Calculated properties

GeSc2Te3S (space group No. 44)
functional: DFT (LDA)
remark: doubtful: the cell and its end members may not have kept one structure
energy of mixing ΔE_mix (reference states: GeSc2Te4 and GeSc2S4, both in space group I-4m2): 65.09 meV per atom